an O vacancy near the interface of amorphous Al2O3 on amorphous SiO2, 0.1 Å into the amorphous SiO2 from interface 2, at a site bonded to 1 Al + 1 Si by HSE06 hybrid DFT (remark: one site in one model; a metastable level; includes a wider rearrangement of the stack; not converged with the cell's size; this method missed its lab check; includes rebonding) → vertical level above valence band of amorphous Al2O3 (charge +1 to 0) 4.61 eV, relaxation energy after the vertical transition (charge +1 to 0) 3.12 eV, vertical level above valence band of amorphous Al2O3 (charge 0 to +1) -0.21 eV, relaxation energy after the vertical transition (charge 0 to +1) 1.69 eV, mass-weighted displacement ΔQ between the charge states (+1/0) 17.7 amu^½ Å